RPBE gives substitutional Ru on the Rh site at the Σ3 (112)[1-10] symmetric tilt grain boundary of CsCl-type RhAl (solute coverage of one atom per 0.87 nm²) (remark: not checked against measurements) a segregation energy from a substitutional site in bulk RhAl (negative if bound) (most stable site) of 0.16 eV.